| Crystal | Space group | Case | Functional | d_NN(Bi) at the dislocation core, q = 0 [Å] | net atomic charge of Bi at the dislocation core from Löwdin population analysis, charge state 0 [e] | Local magnetic moment of Bi at the dislocation core, charge state 0 (Hirshfeld partitioning) [Bohr magnetons] | Core-centre distance of the minimum-energy site, charge 0 [Å] | Excess Voronoi volume, in the undecorated dislocation core, of the lowest-energy site for defect charge 0 [%] |
|---|---|---|---|---|---|---|---|---|
| Ge (germanium) | #227 | Bi on Ge's site at the perfect screw dislocation, Burgers vector 1/2⟨110⟩, line along ⟨110⟩, core structure: glide set, reconstructed with a double period, one defect per 16.1 Å of line | r2SCAN | 2.66 | 0.29 | 0.04 | 3.9 | 2.8 |